{"compound": "tetragonal ZnMnGe", "space_group": "P4/nmm", "method": "GGA-PBEsol", "remark": "not the ground state", "theoretical density [g/cm^3]": 7.587, "mean nearest-neighbour (NN) spacing [angstrom]": 2.491, "unit cell dimension a [angstrom]": 3.763, "cell length c [angstrom]": 5.964, "average of the 9 shortest interatomic distances from the Zn site [angstrom]": 2.633}
{"compound": "tetragonal Cu2ZnVS4", "space_group": "I-4", "method": "PET-OMat-S (machine-learned potential)", "mean atomic volume [Å3/atom]": 18.8}